Calculated properties

r²SCAN gives a dilute Sr solute in Co3Ir5 in C2/c a ΔH_sol(Sr) of 2.91 eV, a dissolution energy of strontium at saturation of 4.05 eV and a relaxation volume of the Sr solute of 11.6 Å³.